When GaAl<sub>2</sub>P<sub>2</sub>As [Imm2] is calculated with r2SCAN+rVV10, the computed smallest direct gap is 1.938 eV.
We ran DFT-PBEsol on SrPdAs [P6<sub>3</sub>/mmc] and found that its ΔH<sub>f</sub> is -0.96 eV per atom.